Computed values

Task: estimate the HSE06 on r²SCAN geometries result for an O atom (bonded to 3 In; 3.62 Å from the defect) at an O vacancy with one H 3.8 Å away (charge -1; as H on metal; the missing O was bonded to 3 In; the metals nearest to the vacant site are In at 1.8 Å, In at 1.9 Å, In at 2.2 Å, In at 3.5 Å and In at 3.5 Å) in non-crystalline In2O3 (remark: such values missed their lab check; a learned potential made the glass; it may ionize in a larger cell; metals trap two of the electrons, and in HSE06 such forms are almost never as stable as charge +1; the sign means little, as η is near 1).
Answer: C_Q (e²qQ/h) of ¹⁷O 4.46 MHz

Task: estimate the r²SCAN on HSE06 geometries result for a nearest-neighbor Ta(Hf)–C(O) pair in ferroelectric orthorhombic HfO2 (charge 0, spin 1/2, on the O site with 3 Hf at a mean 2.10 Å, about C1 symmetry, nucleus: C with 1 Ta at 1.96 Å and 2 Hf at 2.23 to 2.24 Å, part of the defect and with the most spin) (remark: this charge is never the stable one; the electron may be partly the host's own).
Answer: Voronoi atomic spin population ρ 0.670 electrons

Task: estimate the DFT-r2SCAN result for an ordered alloy with Se on 1 of 16 Ge sites in Ge (Fd-3m) (neutral Ge15Se cell of symmetry F-43m, in shear on (111) along [11-2], other stresses relaxed).
Answer: true shear stress at a shear strain of 1.4% 0.35 GPa, true shear stress at a shear strain of 3.5% 0.80 GPa, true shear stress at a shear strain of 7% 1.34 GPa, true shear stress at a shear strain of 10.5% 1.86 GPa, true shear stress at a shear strain of 14% 2.36 GPa and true shear stress at a shear strain of 17.5% 2.86 GPa

Q: What does DFT-r2SCAN give for an In atom (with a share of the trapped electrons; neighbours O at 2.12, 2.16, 2.24 and 2.26 Å; nearest metal In at 2.92 Å; 2.81 Å from the defect) at interstitial H (charge -1; as a hydroxyl; nearest metals Zn at 2.5 Å, Zn at 2.6 Å, Zn at 2.6 Å, In at 2.7 Å and In at 2.8 Å) in a-InZnO (In:Zn = 2:1) (remark: not checked against measurements; a learned potential made the glass; it may ionize in a larger cell; metals trap two of the electrons, and in HSE06 such forms are almost never as stable as charge +1; without the cell's charged background, about 0.2 eV higher per unit of positive charge; with the core hole its sign may differ)?
A: The initial-state contribution to the In 1s binding energy shift from the average over In atoms in the defect-free film is 0.46 eV and the ΔEB(In 1s, initial state) with respect to the same site in the defect-free cell is 0.21 eV.